Simulation summary

Within PBEsol+DMFT, HfMoC₂ in #194 is found to have a largest lasting moment of a d shell in the paramagnet of 0.028 μB, a largest instantaneous moment of a d shell of 1.716 μB and a mass enhancement of the quasiparticles of 1.035.
PtMn₃B₂ in #42 was studied in DFT-PBEsol, where its density of states within about 0.2 eV of the Fermi level equals 0.944 states/eV per atom, its spin polarisation near the Fermi level equals 43.86 % and its largest spin moment on one atom equals 1.879 μB.
Ba₅P₄ in #64 was studied in DD-RSH-CAM, where its calculated band gap equals 1.63 eV.
Within DFT-HSE06, NaLaVO₄ in #129 (uniaxially strained by -0.75% along [001]) (remark: not the ground state) is found to have a calculated band gap of 2.45 eV.
Within DFT-HSE06, CuAgGaAlO4 in I-4 (remark: doubtful) is found to have a calculated band gap of 1.16 eV.
ScNiF₆ in #148 was studied in DFT-r2SCAN, where its volume equals 12.9 Å³ per atom.
TaNbPt2S6Se2 in Cm (-4.5% biaxial strain in the (001) plane) was studied in r2SCAN+D3(BJ), where its lowest optical phonon at the zone centre (negative if imaginary) equals 69.31 cm⁻¹.
YAgZnAl₂ in #107 was studied in DFT-r2SCAN, where its density of states within about 0.2 eV of the Fermi level equals 0.368 states/eV per atom.
vacancy-ordered double perovskite Cs₂HfBr₆ in #225 was studied in DFT-r2SCAN (remark: without LO-TO splitting), where its top optical phonon equals 200 cm⁻¹.
Mo₂TaNbC₄ in #25 was studied in MACE-MPA-0 (machine-learned potential), where its lowest optical phonon at the zone centre (negative if imaginary) equals -92.00 cm⁻¹.
DyHBr₂ in #194 was studied in r2SCAN+D3(BJ), where its net moment equals 1.25 μB per atom.
Within HLE17, Ti₄GaGe in #187 (cell parameters taken from Ti₄GaSn) is found to have a density of states within about 0.2 eV of the Fermi level of 1.070 states/eV per atom.